Q: What does GFN1-xTB (tight binding) give for ordered W$_{0.5}$Mo$_{0.5}$S$_{0.25}$Se$_{1.75}$ (Pm) (ε$_{biax}$ = +4.5% in the (001) plane)?
A: The directional harmonic mean hole mass ⟨1/m$_{h}$*⟩⁻¹ is 0.550 m_0, the total energy per atom referenced to zero strain is 40.42 meV atom⁻¹ and the avg. in-plane stress (+ = tension) is 7.034 GPa.

Q: What does r2SCAN meta-GGA give for antiperovskite Ca$_{3}$PbO (under uniaxial strain of +2% in the [110] direction, other dimensions fixed)?
A: The softest optical mode frequency at q = 0 (negative if unstable) is 89.42 1/cm.